crystal & case & theory & remark & result \\
\hline
reaction Mo((CH3)3CN)2(N(CH3)2)2* + H* → Mo((CH3)3CN)2(N(CH3)2)* + HN(CH3)2* on Mo/Si-terminated tetragonal MoSi2(110) & - & optB88-vdW//rev-vdW-DF2 & this method puts whole depositions too far uphill & reaction energy with each species adsorbed separately -1.29 eV \\
reaction Zr(N(CH3)2)(Cp)* → Zr(Cp)* + N(CH3)2* on Al-terminated D023-ZrAl3(110) & - & optB88-vdW//rev-vdW-DF2 & this method puts whole depositions too far uphill & reaction energy with each species adsorbed separately -0.36 eV \\
Si$_2$H$_6$* dissociation to 2 SiH$_3$* on Mo(321) pre-covered with 6.3 I atoms/nm² & surface cell area 1.11 nm² & r2SCAN+rVV10//rev-vdW-DF2 & not checked against measurements; the layer rearranges into a higher form than its reference, and a lower one may exist; an adsorbate has partly split; an adsorbed state may be short-lived; it may split as it lands & reaction energy with each species adsorbed separately -1.90 eV \\
the reaction HCOOH* → CHOH* + O* on Ru(0001) precovered with 4.9 C2H5 per nm² & 1.02 nm² cell & rev-vdW-DF2 & not checked against measurements; the layer rearranges into a higher form than its reference, and a lower one may exist; an adsorbed state may be short-lived; the layer has a lower arrangement that the search missed; the search may have missed a lower arrangement of the layer & reaction energy with each species adsorbed separately -0.36 eV \\
cyclo[C(CH$_2$CH$_3$)CH$_2$CH$_2$CH$_2$CH]* + * → cyclo[C(CH$_2$CH$_3$)CH$_2$CH$_2$CHCH]* + H* over Rh(100) & - & r2SCAN+rVV10//rev-vdW-DF2 & not checked against measurements & reaction energy with each species adsorbed separately -0.45 eV \\
reaction Ir(hfac)(CO)2* + H* → Ir(CO)2* + Hhfac* on Ir(100) & Hhfac: hexafluoroacetylacetone (enol), hfac: hexafluoroacetylacetonate & RPBE//rev-vdW-DF2 & this method puts whole depositions too far uphill & reaction energy with each species adsorbed separately -0.65 eV \\
H-covered Si(110) with one adatom bound to each topmost Si & etch step (*Si)(*SiH)2Si• + XeF2(g) → (*Si)(*SiH)2SiF + XeF(g) (the dangling bond taking F from XeF2), 1.25 nm² surface cell & HSE06-D3(BJ)//r2SCAN+rVV10 & not checked against measurements; other bonds change too & ΔE (separated reactants → separated products) -3.27 eV; final-state energy relative to the separated reactants (products still adsorbed) -6.22 eV; E$_{des}$ of the gaseous product 2.96 eV \\
the reaction AlH2(hfac)* → AlH(hfac)* + H* on Al/Cu-terminated η2-CuAl(001) (axes b < c < a) & hfac: hexafluoroacetylacetonate & rev-vdW-DF2 & this method puts whole depositions too far uphill & reaction energy with each species adsorbed separately 0.06 eV \\
the reaction cyclo[CH(SiI2)CHCHCHCH]* → cyclo[CH(SiI)CHCHCHCH]* + I* on Si-terminated ZrSi2(021) (axes c < a < b) & - & rev-vdW-DF2 & not checked against measurements & reaction energy with each species adsorbed separately -1.00 eV \\
bond-scission step SiHN(C(CH$_3$)(NCH$_3$))(CH$_3$)* -> SiN(C(CH$_3$)(NCH$_3$))(CH$_3$)* + H* on Ni/Si-terminated NiSi(010) in the b < a < c axis setting & - & rev-vdW-DF2 & not checked against measurements & reaction energy with each species adsorbed separately -0.22 eV \\
uncovered TiN(100) surface & reaction H2O → OH* + H* (dissociative adsorption), 1.16 nm² surface cell & r2SCAN+rVV10 & not checked against measurements & reaction energy at the most stable site found, from separated reactants to product -1.14 eV \\
hydrogen-passivated Ge(100)-2×1 surface with one hydrogen atom on each dimer atom & etch step (*Ge)GeF3 → *GeF + GeF2(g) (GeF2 leaving; once the site has reacted with 2 HF), 1.28 nm² surface cell & rev-vdW-DF2//r2SCAN+rVV10 & r2SCAN+rVV10 missed its lab check on desorption; may include the relief of strain in an etched pit & reaction energy for infinitely separated products 0.87 eV \\
reaction Hf(MeCp)2(NH2)* + H* → Hf(MeCp)(NH2)* + MeCpH* on Hf/N-terminated HfN(100) & MeCpH: 1-methylcyclopentadiene & rev-vdW-DF2 & this method puts whole depositions too far uphill & reaction energy with each species adsorbed separately 0.13 eV \\
scission of surface-bound CHCHCC into surface-bound CHCC and CH on the Si/Ti termination of Ti$_5$Si$_3$(0001) & - & RPBE//rev-vdW-DF2 & not checked against measurements; the program warned about an electronic state & reaction energy with each species adsorbed separately -0.55 eV \\
reaction Ni(tmeda)(C2H5)Cl* → Ni(tmeda)(C2H4)Cl* + H* on Al-terminated NiAl(100) & tmeda: tetramethylethylenediamine & r2SCAN+rVV10//rev-vdW-DF2 & this method puts whole depositions too far uphill; a bond is so stretched that an adsorbate may be little more than its pieces; a pose with a barely broken bond is lower & reaction energy with each species adsorbed separately -1.16 eV \\
the reaction AlH3Cl* + RuCl3* → RuHCl3* + AlH2Cl* on Al/Ru-terminated RuAl(110) & - & r2SCAN+rVV10//rev-vdW-DF2 & this method puts whole depositions too far uphill; the slab's lower magnetic state isn't used & reaction energy with each species adsorbed separately -1.17 eV \\
loss of one H atom from adsorbed Pt(CH$_2$CHCH$_2$) to the Pt(111) surface, leaving Pt(CH$_2$CCH$_2$)* and H* & - & rev-vdW-DF2 & this method puts whole depositions too far uphill & reaction energy with each species adsorbed separately 0.27 eV \\
splitting of an adsorbed C$_2$H$_4$ molecule into 2 CH$_2$ adspecies on Co/Si-terminated CoSi$_2$(110) & - & rev-vdW-DF2 & not checked against measurements & reaction energy with each species adsorbed separately -0.17 eV \\
SiH$_2$Cl–H bond-breaking step SiH$_3$Cl* → SiH$_2$Cl* + H* on Si-terminated Mo$_3$Si(110) with 3.0 CO nm⁻² preadsorbed & surface cell area 1.35 nm² & optB88-vdW//rev-vdW-DF2 & not checked against measurements & reaction energy with each species adsorbed separately 0.19 eV \\
Si0.5Ge0.5(100)-(2×1), with one H on each dimer atom & etch step (*Ge)2(*SiH)Ge• + FNO(g) → (*Ge)2(*SiH)GeF + NO(g) (the dangling bond taking F from FNO), 1.22 nm² cell & rev-vdW-DF2//r2SCAN+rVV10 & not checked against measurements; one random arrangement of the alloy & final-state energy relative to the separated reactants (products still adsorbed) -1.88 eV \\
reaction Ni(tmeda)Cl$_2$* + Al* → Ni(tmeda)Cl* + AlCl* on Ni(111) & tmeda: tetramethylethylenediamine & optB88-vdW//rev-vdW-DF2 & this method puts whole depositions too far uphill & reaction energy with each species adsorbed separately -1.66 eV \\
reaction Hf(Cp)* → Hf* + (Cp)* on Si-terminated HfSi(210) (axes b < c < a) & - & RPBE//rev-vdW-DF2 & this method puts whole depositions too far uphill & reaction energy with each species adsorbed separately 1.68 eV \\
4H-SiC(000$\bar{1}$) slab whose top-layer C atoms are each capped with a single H & etch step (*Si)CH3 + *Si-H → *Si-*Si + CH4(g) (CH4 leaving, with a neighbour's H; once the site has reacted with 2 H2), 0.98 nm² surface cell & HSE06-D3(BJ)//r2SCAN+rVV10 & not checked against measurements; may include the relief of strain in an etched pit; on the hexagonally stacked one of this polytype's two terraces; other bonds change too & reaction energy to the adsorbed products, before desorption -0.84 eV \\
reaction AlH(CH3)2* → Al(CH3)2* + H* on Al-terminated θ-CuAl2(001) precovered with 3.8 (Cp) per nm² & surface cell area 1.83 nm² & optB88-vdW//rev-vdW-DF2 & this method puts whole depositions too far uphill; the surface itself rearranges; an adsorbed state may be short-lived; the search may have missed a lower arrangement of the layer & reaction energy with each species adsorbed separately 0.30 eV \\
CH$_3$CH(CH$_2$)CH$_3$ ligand loss from adsorbed Al(CH$_3$CH(CH$_2$)CH$_3$)2, Al(CH$_3$CH(CH$_2$)CH$_3$)2* → Al(CH$_3$CH(CH$_2$)CH$_3$)* + CH$_3$CH(CH$_2$)CH$_3$*, on the Al-terminated Ni$_2$Al$_3$(10$\bar{1}$1) surface & - & r2SCAN+rVV10//rev-vdW-DF2 & this method puts whole depositions too far uphill & reaction energy with each species adsorbed separately -0.63 eV \\
amorphous GeS2 & reaction Ge-S + H2S → Ge-SH + H-S of one molecule with one Ge-S bond, lowest found in a search over such bonds & rev-vdW-DF2 on r2SCAN+rVV10 geometries & the same calculation in r2SCAN+rVV10 missed its lab check on reaction energies; a learned potential made the glass; the attacked bond doesn't fully break & reaction energy ΔE referenced to the isolated molecule and the bare glass, negative if favorable -0.86 eV \\
amorphous organosilicate dielectric (SiCOH) with a CH$_2$ bridge fraction of 0.25 (model composition Si$_{32}$C$_{16}$O$_{48}$H$_{32}$) & reaction Si-C + H2S → Si-SH + H-C of one molecule with one Si-C bond, single site chosen for a low-energy transition state: bond length 1.85 Å, Si under attack with 2 O and 2 C neighbors, departing C with 2 H and 2 Si neighbors and angles to the bond of 106°, 111° and 114° & rev-vdW-DF2 on r2SCAN+rVV10 geometries & the same calculation in r2SCAN+rVV10 missed its lab check on reaction energies; the glass is a bond-switching model & reaction energy ΔE referenced to the isolated molecule and the bare glass, negative if favorable 0.45 eV \\
MgSiO$_3$ with an amorphous structure & reaction Si-O + H2 → Si-H + H-O of one molecule with one Si-O bond, lowest value found among bonds of this type & rev-vdW-DF2 on r2SCAN+rVV10 geometries & the same calculation in r2SCAN+rVV10 missed its lab check on reaction energies; a learned potential made the glass; the search is unsure in glasses with a metal & reaction energy ΔE referenced to the isolated molecule and the bare glass, negative if favorable 0.21 eV \\
Mo–I bond scission of MoI* to Mo* + I* over the Si termination of Mo$_5$Si$_3$(110) & - & r2SCAN+rVV10//rev-vdW-DF2 & this method puts whole depositions too far uphill & reaction energy with each species adsorbed separately 0.68 eV \\
reaction ScCp2* → Sc(Cp)* + (Cp)* on Sc/Si-terminated ScSi(010) (axes c < a < b) & - & rev-vdW-DF2 & this method puts whole depositions too far uphill & reaction energy with each species adsorbed separately 0.86 eV \\